Computed values

Task: estimate the HISS result for the H_i-Ti_Si complex in β-N4Si3 (net spin 1 μB at charge 0 and 0 μB at charge -1, in a metastable form at charge 0) (remark: a lower electronic state was found; one vibration describes it poorly; such values missed their lab check).
Answer: dimensionless Huang–Rhys coupling constant S for the defect relaxing in charge state 0 from its charge -1 geometry 16, accepting-mode phonon energy ħΩ for charge state 0, along the 0/-1 configuration coordinate 159 meV, dimensionless Huang–Rhys coupling constant S for the defect relaxing in charge state -1 from its charge 0 geometry 50 and accepting-mode phonon energy ħΩ for charge state -1, along the 0/-1 configuration coordinate 76 meV

Q: What does DD-r2SCAN give for Be_Zr in m-O2Zr (net spin 0 μB at charge 0 and 1 μB at charge -1, in a metastable form at charge -1) (remark: it has rearranged away from the named sites; the same atoms are lower as another defect; one charge is never the lowest (negative U); one vibration describes it poorly; from an extrapolated curve; such values missed their lab check)?
A: The dimensionless Huang–Rhys coupling constant S for the defect relaxing in charge state 0 from its charge -1 geometry is 31 and the dimensionless Huang–Rhys coupling constant S for the defect relaxing in charge state -1 from its charge 0 geometry is 97.

Task: estimate the DFT-r2SCAN result for the V_O-Si_Hf complex in ordered Hf0.5Zr0.5O2 (Pc, monoclinic) (on the O site with 2 Hf + 1 Zr neighbours at a mean 2.11 Å, net spin 0 μB at charge 0 and 1 μB at charge -1, in a metastable form at charge 0) (remark: one vibration describes it poorly; from an extrapolated curve; such values missed their lab check).
Answer: dimensionless Huang–Rhys coupling constant S for the defect relaxing in charge state -1 from its charge 0 geometry 30

Task: estimate the DFT-HSE06 result for O_i in A-type La2O3 (net spin 0 μB at charge 0 and 1 μB at charge -1, in a metastable form at charge 0) (remark: a lower electronic state was found; one charge is never the lowest (negative U); one vibration describes it poorly; from an extrapolated curve; such values missed their lab check).
Answer: dimensionless Huang–Rhys coupling constant S for the defect relaxing in charge state -1 from its charge 0 geometry 230

Q: What does HISS give for the H_i-As_Si complex in 4H-CSi (on the hexagonal site of Si, net spin 0 μB at charge +2 and 1 μB at charge +1, in a metastable form at charge +1) (remark: one charge is never the lowest (negative U); the pair isn't bound at some charges; one vibration describes it poorly; from an extrapolated curve; such values missed their lab check)?
A: The dimensionless Huang–Rhys coupling constant S for the defect relaxing in charge state +1 from its charge +2 geometry is 19.

Task: estimate the DFT-HSE06 result for O_i in polar orthorhombic HfO2 (Pca21, orthorhombic) (net spin 0 μB at charge +2 and 1 μB at charge +1, in a metastable form at charge +2) (remark: one charge is never the lowest (negative U); one vibration describes it poorly; from an extrapolated curve; such values missed their lab check).
Answer: dimensionless Huang–Rhys coupling constant S for the defect relaxing in charge state +2 from its charge +1 geometry 27

Q: What does HISS give for the Si_i-Au_Si complex in diamond cubic Si (Fd-3m, cubic) (net spin 0 μB at charge +1 and 1 μB at charge 0) (remark: it has rearranged away from the named sites; one charge is never the lowest (negative U); one vibration describes it poorly; such values missed their lab check)?
A: The dimensionless Huang–Rhys coupling constant S for the defect relaxing in charge state +1 from its charge 0 geometry is 27, the accepting-mode phonon energy ħΩ for charge state +1, along the +1/0 configuration coordinate is 6 meV and the accepting-mode phonon energy ħΩ for charge state 0, along the +1/0 configuration coordinate is 8 meV.

Q: What does DD-r2SCAN give for the O_i-Sn_In complex in GaInO4Zn (P2/m, monoclinic) (with its cations ordered, on the In site with 6 O neighbours at a mean 2.19 Å, net spin 1 μB at charge 0 and 0 μB at charge -1) (remark: one charge is never the lowest (negative U); it has rearranged away from the named sites; the pair isn't bound at some charges; one vibration describes it poorly; such values missed their lab check)?
A: The dimensionless Huang–Rhys coupling constant S for the defect relaxing in charge state 0 from its charge -1 geometry is 39, the accepting-mode phonon energy ħΩ for charge state 0, along the 0/-1 configuration coordinate is 22 meV, the dimensionless Huang–Rhys coupling constant S for the defect relaxing in charge state -1 from its charge 0 geometry is 54 and the accepting-mode phonon energy ħΩ for charge state -1, along the 0/-1 configuration coordinate is 37 meV.

Q: What does DFT-HSE06 give for a vacancy of Te in ZnTe (F-43m) (net spin 0 μB at charge +2 and 1 μB at charge +1) (remark: one charge is never the lowest (negative U); one vibration describes it poorly; such values missed their lab check)?
A: The dimensionless Huang–Rhys coupling constant S for the defect relaxing in charge state +2 from its charge +1 geometry is 100, the accepting-mode phonon energy ħΩ for charge state +2, along the +2/+1 configuration coordinate is 9 meV, the dimensionless Huang–Rhys coupling constant S for the defect relaxing in charge state +1 from its charge +2 geometry is 60, the accepting-mode phonon energy ħΩ for charge state +1, along the +2/+1 configuration coordinate is 10 meV and the full width at half maximum of the emission band at 0 K for hole capture at charge +1 is 0.24 eV.

Q: What does DFT-HSE06 give for O_i in bixbyite O3Y2 (net spin 0 μB at charge 0 and 1 μB at charge -1, in a metastable form at charge 0) (remark: a lower electronic state was found; one charge is never the lowest (negative U); one vibration describes it poorly; such values missed their lab check)?
A: The dimensionless Huang–Rhys coupling constant S for the defect relaxing in charge state 0 from its charge -1 geometry is 62, the accepting-mode phonon energy ħΩ for charge state 0, along the 0/-1 configuration coordinate is 44 meV and the accepting-mode phonon energy ħΩ for charge state -1, along the 0/-1 configuration coordinate is 32 meV.

Task: estimate the DFT-HSE06 result for F on O's site next to a vacancy of O in α-quartz SiO2 (P3221) (net spin 0 μB at charge +3 and 1 μB at charge +2, in a metastable form at charge +2) (remark: one charge is never the lowest (negative U); the pair isn't bound at some charges; an unsure charge correction; one vibration describes it poorly; such values missed their lab check).
Answer: dimensionless Huang–Rhys coupling constant S for the defect relaxing in charge state +3 from its charge +2 geometry 62, accepting-mode phonon energy ħΩ for charge state +3, along the +3/+2 configuration coordinate 33 meV, accepting-mode phonon energy ħΩ for charge state +2, along the +3/+2 configuration coordinate 20 meV and full width at half maximum of the emission band at 0 K for hole capture at charge +2 0.51 eV